DFT results

crystal, symmetry, case, theory, remark, result
MoIr2Cu, P4/mmm, -, PBEsol, -, "near-Fermi-level density of states (DOS, window half-width ≈ 0.2 eV) 0.866 states/eV per atom; average band velocity magnitude at EF 5.045 10⁵ m/s; G_VRH 134.7 GPa; polycrystalline Young's modulus (Hill) 349.3 GPa; stiffness matrix element C11 520.3 GPa; stiffness matrix element C12 136.0 GPa"
BaBr₂CdO₂Pb, "Cm, No. 8", -, PBEsol, -, S-wave velocity of the polycrystalline material 1.571 km/s; elastic Debye temperature θD 181.4 K
Ca2La4Sn2ON, I4/mmm, -, r²SCAN, -, "calculated density 5.930 g/cc; average distance from each atom to its closest neighbor 2.687 angstrom; unit cell dimension a 7.174 angstrom; cell length c 9.828 angstrom; ⟨dNN⟩ (O site, 6-fold coordination) 2.529 angstrom"
rubidium hydrogen sulfide (RbHS), "Cmcm, No. 63", -, RS-DDH, -, calculated Eg (direct) 5.666 eV
BrF₃K₂Pd, "Amm2, No. 38", -, HSE06, -, electron effective mass m* 1.18 m₀
PtPd2Cu, P4/mmm, -, HSE06, -, K0 188 GPa
Al₃PdSr, "I4mm, No. 107", -, vdW-DF3-opt1, -, "near-Fermi-level density of states (DOS, window half-width ≈ 0.2 eV) 0.460 states/eV per atom"
CuO₄Zn₃, "Pm3̄m, No. 221", -, HSE06+D3(BJ), -, "near-Fermi-level density of states (DOS, window half-width ≈ 0.4 eV) 0.143 states/eV per atom; G_VRH 63.16 GPa; polycrystalline Young's modulus (Hill) 171.7 GPa; max. Γ phonon freq. (computed cell) 499.5 cm^-1; VRH Poisson's ratio 0.359; isotropic aggregate VP 6.333 km/s"
NiAs-type PtSn, P63/mmc, +1.6% biaxial strain in the (11-20) plane, PBEsol, -, "near-Fermi-level density of states (DOS, window half-width ≈ 0.2 eV) 0.381 states/eV per atom; average band velocity magnitude at EF 9.356 10⁵ m/s; strain-induced change in total energy 5.980 meV per atom; half-trace of the in-plane stress tensor (compression negative) 2.904 GPa"
BaCa₂O₂Se₂Sr, "P3m1, No. 156", on the lattice of BaSrCa2O2S2, HSE06, -, calculated band gap 3.8 eV
Al₄Nb₄VW₃, "P2/m, No. 10", -, MACE-MPA-0 (machine-learned potential), -, S-wave velocity of the polycrystalline material 2.970 km/s; elastic Debye temperature θD 387.8 K
magnesium boron nitride (Mg₃BN₃), "P4/mmm, No. 123", "-3% biaxial strain in the (001) plane, other dimensions held", rVV10, -, strain-induced change in total energy 20.40 meV per atom; half-trace of the in-plane stress tensor (compression negative) -10.37 GPa
LiN₂Ta, "R3̄m, No. 166", -, PBEsol, -, formation energy per atom -1.2 eV/atom
Al₄CoRu₂, "R3̄m, No. 166", +1% uniaxial strain along [11-20], PET-OMat-S (machine-learned potential), -, cell volume per atom 15 Å3/atom
AcHgIO₆, "P312, No. 149", -, B1WC, -, calculated Eg (direct) 2.995 eV
Na₂O₄PTl, "I4̄2m, No. 121", -, HSE06, -, unit cell dimension a 5.620 angstrom; cell length c 7.475 angstrom; calculated density 4.857 g/cc; average distance from each atom to its closest neighbor 1.906 angstrom
HfSnO4, Cmmm, at 7.5 GPa, HSE06, -, cell volume per atom 12 Å3/atom
Mg₆STe₅, "Pm, No. 6", -, PBEsol, -, formation energy per atom -0.9 eV/atom
IInO₆Sr, "P312, No. 149", -, r²SCAN+D3(BJ)-ATM, -, lowest zone-center optical phonon frequency (negative if imaginary) 97.31 cm^-1; average electronic part of the relative permittivity 3.207; directionally averaged long-wavelength refractive index 1.791; ne − no -0.146
AsLa₂O₂PPd₂, "P4mm, No. 99", -, PBEsol, -, formation energy per atom -2.0 eV/atom
GeMgRb₂Te₄, "I4̄2m, No. 121", -, LDA, -, calculated Eg (direct) 0.856 eV
Hg₅Se₄Te, "R3m, No. 160", -2.4% uniaxial strain along [0001], r²SCAN+D3(BJ)-ATM, -, strain-induced change in total energy 2.912 meV per atom; axial stress under uniaxial loading (tensile positive) -1.254 GPa
Rb₂SnSrTe₄, "I4̄2m, No. 121", -, HSE06, -, lowest zone-center optical phonon frequency (negative if imaginary) 46.69 cm^-1
Br₆CsPb₂Rb, "Pmn2₁, No. 31", -, rMS-RPBEl, doubtful: it relaxed to a cell whose proportions differ from the given one's by over 8%, formation energy per atom -1.3 eV/atom